First-principles data

r2SCAN+rVV10 run on β-KBiP2Se6 finished: magnetic moment per atom = 0.00 μB/atom
r²SCAN run on K3Cu8Te10 (Immm) finished: magnetic moment per atom = 0.00 μB/atom
r²SCAN run on B2O3 (boron oxide) (Fdd2) finished: magnetic moment per atom = 0.00 μB/atom
r2SCAN+rVV10 run on Ag2SnBr6 (Cm) finished: magnetic moment per atom = 0.00 μB/atom
GGA-PBE run on PdCl2 (palladium(II) chloride) (Pnnm) finished: magnetic moment per atom = 0.00 μB/atom
r²SCAN run on Bi2CdS4 (Fd-3m) finished: magnetic moment per atom = 0.00 μB/atom
r²SCAN run on hexagonal niobium disilicide finished: magnetic moment per atom = 0.00 μB/atom
r²SCAN run on cubic Rb2GeF6 (Fm-3m) finished: magnetic moment per atom = 0.00 μB/atom
r²SCAN run on NbO2F (Cm) finished: magnetic moment per atom = 0.00 μB/atom
r2SCAN+rVV10 run on Lu3As2Te (P6_3/mmc) finished: magnetic moment per atom = 0.00 μB/atom
r2SCAN+rVV10 run on KTa3Te3 (P2_1/m) finished: magnetic moment per atom = 0.00 μB/atom
r2SCAN+rVV10 run on K2Be2TeS4 (Cmcm) finished: magnetic moment per atom = 0.00 μB/atom